Computed values

monoclinic ZrO2 (P21/c), Si on Zr's site next to Si on Zr's site, charge -1, spin 1/2, about C1 symmetry, nucleus: Zr with 7 O at 2.03 to 2.31 Å, 5.79 Å from the atom with the most spin by r2SCAN on HSE06 geometries (remark: hardly checked against measurements for such a metal; this charge is never the stable one; the orbital term is left out, and may be large; the isotropic part lacks core polarization; in a test radical the isotropic part was over 25% off the all-electron value) -> ⁹¹Zr dipolar hyperfine term T (A∥ = a<sub>iso</sub> + 2T) 0.64 MHz
Hf1 O4 Zr1 (Pc), oxygen self-interstitial complexed with a tantalum atom occupying a hafnium lattice site (O<sub>i</sub>–Ta<sub>Hf</sub>), polar orthorhombic phase, Hf and Zr in alternate (001) planes, charge -2, spin 1/2, about C1 symmetry, nucleus: Zr with 7 O at 2.03 to 2.30 Å, 3.42 Å from the atom with the most spin by PBEsol on HSE06 geometries (remark: hardly checked against measurements for such a metal; the isotropic part lacks core polarization) -> ⁹¹Zr dipolar hyperfine term T (A∥ = a<sub>iso</sub> + 2T) -0.06 MHz